Simulation summary

At the GGA-PBEsol level, a neutral vacant lanthanum site (8-fold site) in La2Sb in I4/mmm (Sb-rich environment, 30 atoms per supercell) shows an energy of formation of -0.72 eV.

According to GGA-PBE, a neutral Mo-on-S antisite (site 3 of 4) in W3MoS8 in Pmm2 (24-atom cell, from the pure elements) (remark: doubtful: it includes the strain energy of another functional's geometry) has an energy of formation of 5.07 eV.

At the MACE-MPA-0 (machine-learned potential) level, a neutral arsenic interstitial in ordered Ga0.25Al0.75As0.5Sb0.25P0.25 in Pm (32-atom supercell, elemental reference states) shows an energy of formation of 2.33 eV.

According to GGA-PBEsol, a neutral vacant germanium site (site 1 of 2) in GeSi2N4 in Pm (28-atom supercell, elemental reference states) has an energy of formation of 9.25 eV.

At the r2SCAN meta-GGA level, a neutral vacant silicon site (site 7 of 7) in Ge2Si7C3 in Cm (36-atom supercell, elemental reference states) shows an energy of formation of 3.30 eV.

According to GGA-PBEsol, a neutral Se vacancy (site 1 of 2) in Ge6S3Se2Te in P3m1 (36-atom cell, from the pure elements) has an energy of formation of 2.48 eV.

According to GGA-PBEsol, neutral oxygen at an interstitial site in Zr3CN in R-3 (30-atom supercell, elemental reference states) has an energy of formation of -5.86 eV.

At the GGA-PBE level, a neutral vacant arsenic site (site 5 of 5) in Ga5AlPAs5 in Pm (24-atom supercell, elemental reference states) shows an energy of formation of 2.99 eV.

According to PBE+D3(BJ), a neutral bismuth-on-bromine antisite in Sb2BiBrI2 in P21 (36-atom supercell, elemental reference states) (remark: doubtful) has an energy of formation of 0.62 eV.

At the PET-OMat-S (machine-learned potential) level, a neutral vacant tellurium site (site 3 of 6) in a sheet of BiSb3Te6 (20-atom supercell, elemental reference states) shows an energy of formation of 1.81 eV.

At the GGA-PBEsol level, a neutral silver-on-copper antisite in CuAgBr2 in P-4m2 (32-atom supercell, elemental reference states) shows an energy of formation of -0.09 eV.

At the r2SCAN meta-GGA level, a neutral vacant molybdenum site (next to 6 N) in NbMo2CN2 in P3m1 (24-atom supercell, elemental reference states) shows an energy of formation of 1.83 eV.

At the GGA-PBE level, a neutral vacant silicon site (next to 4 Ni) in CoNi2Si6 in P-3m1 (36-atom supercell, elemental reference states) (remark: doubtful) shows an energy of formation of 1.11 eV.

According to r2SCAN meta-GGA, a neutral vacant platinum site in YPtBi in F-43m (24-atom supercell, elemental reference states) has an energy of formation of 1.78 eV.

According to DFT-LDA, a neutral Li interstitial in GaAl3N4 in Cm (32-atom cell, from the pure elements) (remark: doubtful: it includes the strain energy of another functional's geometry) has an energy of formation of 2.94 eV.

According to LAK, a neutral phosphorus interstitial in NaCdP in P63mc (24-atom supercell, elemental reference states) (remark: doubtful: it includes the strain energy of another functional's geometry) has an energy of formation of 1.22 eV.

At the GGA-PBE level, a neutral vacant tungsten site in ordered W0.5Mo0.5O3 in P4mm (referenced to the elemental phases, 32 atoms per supercell, biaxial ε∥ = -1.6% in (001)) (remark: doubtful: it includes the strain energy of another functional's geometry) shows an energy of formation of 16.94 eV.

At the PET-OMat-S (machine-learned potential) level, a neutral vacant titanium site (site 3 of 4) in Ti3CN2 in C2/m (36-atom supercell, elemental reference states) shows an energy of formation of 4.88 eV.

According to PET-OMAD-S (machine-learned potential), a neutral vacant platinum site (next to 6 Te) in mitrofanovite Pt3Te4 in R-3m (Te-rich environment, 28 atoms per supercell) has an energy of formation of 1.66 eV.

At the DFT-LDA level, a neutral Zr vacancy in Mg2ZrO4 in Imma (28-atom cell, from the pure elements) (remark: doubtful: it includes the strain energy of another functional's geometry) shows an energy of formation of 16.78 eV.

According to GGA-PBE, a neutral vacant tungsten site in WO3 in Pm-3m (O-rich environment, 32 atoms per supercell) (remark: doubtful: it includes the strain energy of another functional's geometry) has an energy of formation of 9.24 eV.

According to PBE+D3(BJ), a neutral Se vacancy (site 6 of 7) in W4SSe7 in P3m1 (36-atom cell, from the pure elements) has an energy of formation of 3.18 eV.

According to r2SCAN meta-GGA, a neutral zirconium interstitial in t-ZrO2 (O-rich environment, 48 atoms per supercell) (remark: doubtful: it includes the strain energy of another functional's geometry) has an energy of formation of 14.90 eV.

At the GGA-PBEsol level, a neutral titanium-on-zirconium antisite in ordered BaZr0.5Ti0.5O3 in Fm-3m (40-atom supercell, elemental reference states) shows an energy of formation of 0.84 eV.